Compound & Case & Theory & Remark & Electron affinity (EA) [eV] \\
\hline
WSTe & two-dimensional structure & r²SCAN & doubtful & 3.0 \\
molybdenum ditelluride & two-dimensional structure, two layers, turned 180°, Te over a hollow & r2SCAN+rVV10 & - & 3.9 \\
BiSbSTe$_2$ & two-dimensional structure, two layers, parallel, Te over S & HSE06 & doubtful & 5.6 \\
WSeTe & two-dimensional structure, two layers, parallel, Te over a hollow & optB86b-vdW & doubtful & 4.5 \\
ordered In$_{0.5}$Ga$_{0.5}$Se & two-dimensional structure, two layers, parallel, Se over Ga & PBEsol+D3(BJ) & doubtful & 4.3 \\
gallium selenide & two-dimensional structure, two layers, turned 180°, Se over Se & LDA & - & 4.1 \\
ordered GaTe$_{0.5}$Se$_{0.5}$ & two-dimensional structure, two layers, turned 180°, Te over a hollow & PBE+D3(BJ) & doubtful & 4.5 \\
indium monotelluride & two-dimensional structure & HSE06 & - & 3.6 \\